Calculated properties

crystal; space group; system; method; result
PbS (lead sulphide); -; atomically thin sheet; LDA; VBM depth below vacuum 4.55 eV
monoclinic Zr₂TiPtSi₄ (zirconium titanium platinum silicide); Pm; +2% biaxial strain parallel to (001); r2SCAN; calculated energy gap 0.00 eV
tetragonal CaTiO₂S; P4/mmm; -; B3LYP; calculated energy gap 2.48 eV
SnSc₂Te₄ (tin scandium telluride); -; atomically thin sheet; PBEsol; formation enthalpy -0.87 eV/atom
trigonal Se (selenium); P3₁21; shear strain of +3% between the [112̄0] and [11̄00] directions; PBE+D3(BJ); "elastic strain energy 0.913 meV atom⁻¹; shear stress 0.391 GPa"
wurtzite lithium fluoride; -; -1% biaxial strain parallel to (112̄0); WC; "elastic strain energy 0.486 meV atom⁻¹; avg. in-plane stress (+ = tension) -0.569 GPa"
Zn2STe; P3m1; -; PBE; calculated direct band gap 0.326 eV
tetragonal Cu₂FCl; P4/mmm; under 2 GPa; PBEsol; mean atomic volume 13.0 Å3/atom
CdNi2O4; Fd-3m; -; SevenNet-0 (machine-learned potential); mean atomic volume 11.6 Å3/atom
wurtzite indium(III) nitride; P6₃mc; under uniaxial strain of +1.5% in the [11̄00] direction; PBEsol; frequency of the lowest Γ-point optical mode (negative values denote imaginary frequencies) 83.80 cm-1
ZrSSe; -; atomically thin sheet, lattice fixed to that of PtSSe; PBEsol; VBM depth below vacuum 5.58 eV
tetragonal Hf₂ZrGeO₈; P4̄2m; -; PBE; mean atomic volume 10.9 Å3/atom